First-principles data

formula  symmetry  system  theory  result
Al9CoMo2  P1  neutral Al monovacancy (site 2 of 5), 36-atom simulation cell, with respect to the elemental phases  r2SCAN+rVV10  formation enthalpy 1.99 eV
Al3CuMg3Ge2  P31m  -  r2SCAN-L  N(E) within ~0.4 eV of EF 0.254 states/eV per atom